Calculated properties

With r²SCAN, we obtain for O vacancy with 2 added H atoms near the monoclinic HfO₂(001)/amorphous SiO₂ interface (2.0 Å into the amorphous SiO2 from interface 1) (remark: one site in one model; a nearby site is lower; a lower state of another sort isn't counted; not checked against measurements) a binding energy (positive if bound) relative to 2 separate atoms of interstitial H 3.2 Å into the amorphous SiO2 (Fermi level at the CBM of monoclinic HfO2) of 1.02 eV.